| compound | space group | system | method | result | measured |
|---|---|---|---|---|---|
| Ag<sub>2</sub>HgSiSSe<sub>3</sub> | Cm, no. 8 | - | r2SCANh | E<sub>onset</sub> (α = 10 μm⁻¹) 2.309 eV; reflectance (589 nm) 25.93 %; n(589 nm) 3.036; optical constant k at λ = 589 nm 0.326; n(193 nm) 2.124; optical constant k at λ = 193 nm 1.450 | - |
| In4AlP3As2 | Imm2 | - | DFT-r2SCAN | E<sub>onset</sub> (α = 10 μm⁻¹) 2.310 eV; reflectance (589 nm) 33.14 %; n(589 nm) 3.683; optical constant k at λ = 589 nm 0.320; n(193 nm) 1.372; optical constant k at λ = 193 nm 2.505 | - |
| CuCd2GaS4 | Pmn21 | on the lattice of CuCd2GaSe4 | M11 | E<sub>onset</sub> (α = 10 μm⁻¹) 6.742 eV; reflectance (589 nm) 9.768 %; n(589 nm) 1.909; n(193 nm) 2.317; optical constant k at λ = 193 nm 0.005 | - |
| MgSiO<sub>3</sub> post-perovskite | - | (001)-plane biaxial strain: -3%, cell clamped out of plane | DFT-HSE06 | E<sub>onset</sub> (α = 10 μm⁻¹) 9.449 eV; reflectance (589 nm) 6.683 %; n(589 nm) 1.697; optical constant k at λ = 589 nm 0.000; n(193 nm) 1.803; optical constant k at λ = 193 nm 0.000 | unstrained MgSiO3 (enstatite): refractive index = 1.66 (at 589 nm, single listed value) |
| Ti<sub>2</sub>Zr<sub>2</sub>S<sub>7</sub>Se | P3m1, no. 156 | - | HSE06+D3(BJ) | E<sub>onset</sub> (α = 10 μm⁻¹) 1.774 eV; reflectance (589 nm) 38.64 %; n(589 nm) 4.118; optical constant k at λ = 589 nm 0.808; n(193 nm) 2.029; optical constant k at λ = 193 nm 1.836 | - |
| Pb<sub>6</sub>S<sub>2</sub>SeTe<sub>3</sub> | C2/m, no. 12 | biaxial ε<sub>∥</sub> = -0.75%, (001) plane | DFT-HSE06 | E<sub>onset</sub> (α = 10 μm⁻¹) 1.763 eV; reflectance (589 nm) 53.52 %; n(589 nm) 6.184; optical constant k at λ = 589 nm 1.269; n(193 nm) 0.847; optical constant k at λ = 193 nm 1.511 | - |
| BaRuSbO<sub>6</sub> | P312, no. 149 | - | MS-B86bl | E<sub>onset</sub> (α = 10 μm⁻¹) 2.264 eV; reflectance (589 nm) 22.57 %; n(589 nm) 2.787; optical constant k at λ = 589 nm 0.240; n(193 nm) 1.964; optical constant k at λ = 193 nm 1.231 | - |
| Ba<sub>2</sub>GeS<sub>3</sub> | C2/c, no. 15 | constrained to the Sr<sub>2</sub>GeS<sub>3</sub> lattice | SOGGA | E<sub>onset</sub> (α = 10 μm⁻¹) 2.260 eV; reflectance (589 nm) 31.83 %; n(589 nm) 3.582; optical constant k at λ = 589 nm 0.153; n(193 nm) 1.940; optical constant k at λ = 193 nm 1.536 | - |